Simulation summary

[RPBE ΔSCF on r²SCAN+rVV10 geometries] clean Ta(110), Mo atom (in C5MoO5; bonded to 5 C, and to 2 Ta of the surface) of the adsorbed product of the step Mo(CO)6 → Mo(CO)5* + CO*, surface coverage 0.81 nm⁻² (remark: not checked against measurements; the product may have lower forms; less sure for a transition metal in a compound): Mo 3d5/2 core-level shift vs. Mo bonded to 6 C in gaseous molybdenum hexacarbonyl (adsorbate-free surface work function added) = -2.20 eV
[DD-PBE0 on HSE06 geometries] gallium nitride (GaN), Ga-B pair (Ga_i–B_Ga), charge 0, spin 1/2, about Cs symmetry, nucleus: N with 4 Ga at 1.92 to 1.96 Å, 3.92 Å from the atom with the most spin, mean of 2 alike: ¹⁴N isotropic hyperfine coupling constant = 10.5 MHz, nitrogen-14 anisotropic hyperfine parameter (A∥ − a)/2 = 1.77 MHz, ¹⁴N quadrupole coupling constant e²qQ/h = -0.55 MHz, Voronoi spin population of the atom = 0.035 electrons
[r²SCAN+rVV10] a free-standing (-111) film of 6 cation layers cut from monoclinic (P21/c) Hf0.5Zr0.5O2, Hf and Zr in alternate planes, with 2 H2O taken up on each face, doped with 1 Si for Hf per 44 Å² cell, dopants in the second cation layer at the face with the higher vacuum level before doping (remark: not checked against measurements): Si incorporation energy with uptake of α-cristobalite SiO2 and release of monoclinic HfO2 = 1.702 eV per Si
[optB88-vdW//rev-vdW-DF2] Ta(CH3)(NH3)Cl2(ads) → Ta(NH3)Cl2(ads) + CH3(ads) on ε-TaN(10-11) (N termination) (remark: this method puts whole depositions too far uphill): surface reaction energy ΔE, each adsorbate in its own cell = -0.31 eV
[DD-PBE0] O-site vacancy in 5:1 In:Sn amorphous oxide (cation atomic ratio), mean over sites, EF = E_CBM, vs. ½O2 (remark: a learned potential made the glass; not checked against measurements): defect formation energy, q = +2 = 2.11 eV
[DFT (r2SCAN)] Ga-Zn-O in the amorphous phase (Ga:Zn at. ratio 1:2), Zn atom (bonded to 4 O; 3.76 Å from the defect) at an O vacancy (charge 0; the missing O was bonded to 1 Ga and 3 Zn; nearest metals Zn at 1.4 Å, Ga at 1.7 Å, Zn at 2.5 Å, Zn at 2.7 Å and Zn at 2.8 Å) (remark: such values missed their lab check; a learned potential made the glass): QCC C_Q for Zn-67 = 17.6 MHz, EFG asymmetry parameter η = 0.68
[hybrid DFT (HSE06)] Si2CN4 (Aea2, No. 41), Y substituting for Si (YSi), Δμi = 0 for all elements, relative to the elemental phases (remark: a hybrid suits this metal reservoir poorly; not checked against measurements): defect formation enthalpy with the Fermi energy at midgap = 0.15 eV, energetically most favorable charge state, Fermi level halfway between VBM and CBM = -1 e, formation energy at the VBM for charge state +3 = 0.09 eV, formation energy at the VBM for charge state 0 = 2.24 eV, formation energy at the VBM for charge state -1 = 3.04 eV
[HISS] rutile TiO2 (P42/mnm), Y on Ti's site, net spin 1 μB at charge 0 and 0 μB at charge -1 (remark: depends on the cell's size; such values missed their lab check): photon energy of vertical emission on electron capture at charge 0, if radiative = 1.76 eV